Calculated properties

InCuSn in F-43m / HSE06 / C44: 23.45 GPa / Poisson's ratio (Voigt–Reuss–Hill average): 0.329 / longitudinal acoustic velocity (polycrystalline average): 3.592 km/s / S-wave velocity of the polycrystalline material: 1.815 km/s / Debye temperature ΘD from the average sound velocity: 216.9 K
Sc2SiGe in Amm2 / PET-OMAD-S (machine-learned potential) / Voigt–Reuss–Hill shear modulus: 67.07 GPa / Young's modulus (Voigt–Reuss–Hill average): 163.7 GPa / Poisson's ratio (Voigt–Reuss–Hill average): 0.221 / longitudinal acoustic velocity (polycrystalline average): 6.537 km/s / S-wave velocity of the polycrystalline material: 3.914 km/s / Debye temperature ΘD from the average sound velocity: 491.3 K
Ba₂Ca₂Zn₂Bi₃As in Cm, #8 / HSE06 / calculated energy gap: 0.56 eV
NiCuIn₄ in P4/mmm, #123, at the lattice parameters of NiAgIn₄ / HSE06 / minimum optical phonon frequency ω_min at the Γ point (imaginary modes negative): 59.89 cm-1
cristobalite-type AlPO₄ in I-4, #82 / DD-r2SCANH / calculated energy gap: 10.65 eV; vs measured: AlPO4 (phase not stated): optical gap 8.1 eV
ordered Mg₀.₂₅Cd₀.₇₅Se₀.₂₅Te₀.₂₅S₀.₅ in Amm2, #38 / HSE06 / D_calc: 4.683 g/cm^3 / mean NN distance: 2.568 Å / cell parameter a: 4.310 Å / lattice parameter b: 8.585 Å / unit-cell edge length c: 12.12 Å / mean Te–neighbor distance (4 nearest neighbors): 2.760 Å
ordered Na₀.₅Li₀.₅NbS₂ in P-3m1, #164 / PBEsol / hole conductivity effective mass (directional harmonic mean): 0.610 m_e / Voigt–Reuss–Hill shear modulus: 57.61 GPa / Young's modulus (Voigt–Reuss–Hill average): 141.4 GPa / C11: 188.6 GPa / C12: 53.36 GPa
BaGe₂O₅ in P-1, #2 / r2SCAN+D3(BJ) / one-third of the trace of the high-frequency dielectric tensor: 3.876 / static refractive index n(0) averaged over directions: 1.969